Calculated properties

| Crystal | Space group | Theory | Result |
|---|---|---|---|
| Cs₃NiO₂(O₂)₂ | P1̄ | r2SCAN+U | mean atomic volume 22.5 Å³/atom |
| Fr₂Ac₃SbPo₄ | R3̄m | r2SCAN+rVV10 | mean atomic volume 46.8 Å³/atom |
| Zn₂Fe₂S₅ | P1 | DFT (r2SCAN) | enthalpy of formation -0.66 eV/atom |
| layered perovskite potassium tetrafluoronickelate | - | hybrid DFT (HSE06) | calculated Eg^dir 6.35 eV; ρ_calc 3.31 g/cm3 |